First-principles data

[r2SCAN] Pt₂CoFe (space group I4/mmm): volume magnetization μ0M = 1.28 T, degree of spin polarisation at the Fermi energy = -34 %
[r2SCAN] AgZr₂La (space group P4mm): electron occupation of the 4d subshell per silver atom = 9.7, occupied Ag 4d band center relative to the Fermi level = -5.26 eV
[r2SCAN] Ti₂Pu₂O₅S₂ (space group I4/mmm): formation enthalpy = -3.06 eV/atom
[r2SCAN shifted to the HSE06 gap] CsSbF₆ (space group R3̄m): direct absorption onset at α = 1 μm⁻¹ = 8.31 eV, calculated absorption onset relative to the band gap = 0.57 eV, direct absorption onset at α = 10 μm⁻¹ = 8.58 eV, direct optical absorption coefficient α at λ = 589 nm = 0.00 per μm, ideal PCE at 0.5 μm absorber thickness (direct transitions only) = 0.0 %
[r2SCAN] Sn₆YSr₃ (space group R3̄c): volume per atom = 31.6 A^3/atom
[r2SCAN+U] V₄Zn₃CaO₁₂ (space group P1̄): total magnetic moment per atom = 0.20 μB/atom
[r2SCAN] Au₃La₂Si (space group Fmmm): imaginary dielectric function ε2 (interband only) at 3 eV = 6.4, imaginary dielectric function ε2 (interband only) at 5 eV = 8.6
[r2SCAN] Ta3V8In (space group P3m1) (remark: metallic, and in good metals electrons carry most of the heat): K/μ = 3.21, vl = 5.18 km/s, vt = 2.43 km/s, average elastic wave velocity vm = 2.74 km/s, ΘD = 330 K, minimum lattice thermal conductivity κ_min = 0.91 W/mK
[r2SCAN+rVV10] AcSb₃S₆ (space group P2₁/m): shortest Sb–S bond length = 2.45 Å, shortest Ac–S bond length = 3.00 Å
[r2SCAN + SOC] Mn2Fe2NiIrAl2 (space group P-4m2): magnetic anisotropy constant K = 2.43 MJ/m³, magneto-crystalline anisotropy energy E_MCA = 0.30 meV per magnetic atom
[r2SCAN] Fe₆GeSi (space group P4/mmm) (remark: metallic, and in good metals electrons carry most of the heat): electronic contribution to the thermal conductivity (WF law, PBEsol, 300 K) = 25 W/mK, K/μ = 2.22, vl = 6.00 km/s, vt = 3.18 km/s, average elastic wave velocity vm = 3.56 km/s, ΘD = 463 K, minimum lattice thermal conductivity κ_min = 1.3 W/mK
[r2SCAN] Ti2ON2 (space group P1): calculated minimum direct energy gap = 1.34 eV
[r2SCAN] Ga₃IrNi₂Ti₃ (space group P6̄2m): plasma energy ħω_p = 2.33 eV, rms electron group velocity at EF = 2.79 ×10⁵ m/s, λ × ρ0 = 26.8 ×10⁻¹⁶ Ω m², ħω_p,min = 1.31 eV, maximum plasma frequency = 3.60 eV, ρ × λ (best axis) = 11.4 ×10⁻¹⁶ Ω m²
[r2SCAN] LiCaSb (space group Pnma): volume per atom = 24.6 A^3/atom
[r2SCAN] PtRhMg₄Ge₂ (space group P6̄m2): density of states at the Fermi level = 0.17 per eV per atom
[HSE06] CsGeB3O7 (space group Pna21): calculated minimum direct energy gap = 6.72 eV, bandgap calculated with spin–orbit coupling (SOC) = 6.72 eV [observed: band gap 5.76 eV]